compound	symmetry	functional	density ρ [g/cm³]	energy relative to the most stable decomposition products [meV atom⁻¹]	cohesive energy of the solid [eV atom⁻¹]
Pd₃K₂Se₄	Fmmm	r2SCAN	5.07	-44	3.49